DFT results

Compound, Space group, Functional, Result
Hf2Cr4Ge3C3, C2/c, r²SCAN, average Bader volume of Hf 12.4 Å³; average Bader volume of Cr 9.5 Å³; average Bader volume of Ge 18.9 Å³; average Bader volume of C 11.2 Å³
Cs3Tl2NpF9, P-3m1, r²SCAN+U, average Bader volume of Cs 40.2 Å³; average Bader volume of Tl 28.9 Å³; average Bader volume of Np 16.8 Å³; average Bader volume of F 18.7 Å³
C32H20Co2N2O8, C2/m, r²SCAN+rVV10, average Bader volume of N 13.7 Å³; average Bader volume of H 6.2 Å³; average Bader volume of Co 8.5 Å³; average Bader volume of C 10.0 Å³; average Bader volume of O 14.7 Å³
SrTi4O8, P-1, r²SCAN+U, average Bader volume of Sr 19.4 Å³; average Bader volume of Ti 7.8 Å³; average Bader volume of O 15.7 Å³
RbAgMn2Br8, P-3, r²SCAN+U+rVV10, average Bader volume of Rb 30.0 Å³; average Bader volume of Ag 16.7 Å³; average Bader volume of Mn 14.4 Å³; average Bader volume of Br 35.6 Å³
Ba5Bi2, C2/c, r²SCAN+rVV10, average Bader volume of Ba 44.1 Å³; average Bader volume of Bi 61.0 Å³
CaPt8P2, C2/m, r²SCAN, average Bader volume of Ca 12.4 Å³; average Bader volume of Pt 17.8 Å³; average Bader volume of P 11.6 Å³
C15H24N2O4, P1, r²SCAN+rVV10, average Bader volume of C 8.8 Å³; average Bader volume of H 5.6 Å³; average Bader volume of O 16.3 Å³; average Bader volume of N 12.1 Å³
Sr2Pd4Ga3Al, P-4m2, r²SCAN, average Bader volume of Sr 18.4 Å³; average Bader volume of Pd 24.9 Å³; average Bader volume of Ga 17.2 Å³; average Bader volume of Al 11.5 Å³
Li2SrYF8, I-4, r²SCAN, average Bader volume of Li 3.0 Å³; average Bader volume of Sr 15.8 Å³; average Bader volume of Y 11.6 Å³; average Bader volume of F 15.2 Å³
TiMnCo2Ir2Ga2, P-4m2, r²SCAN, average Bader volume of Ti 8.7 Å³; average Bader volume of Mn 9.9 Å³; average Bader volume of Co 12.0 Å³; average Bader volume of Ir 20.1 Å³; average Bader volume of Ga 11.2 Å³
ZnGaSn2, R3m, r²SCAN, average Bader volume of Zn 17.8 Å³; average Bader volume of Ga 21.8 Å³; average Bader volume of Sn 27.1 Å³